Calculated properties

Calculations on monoclinic RbGaGeBr2Cl4 (C2) with PBEsol+D3(BJ) (remark: doubtful: it includes the strain energy of another functional's geometry) yield an energy of mixing from RbGaGeBr6 and RbGaGeCl6 in the P312 structure of -1.898 meV/atom.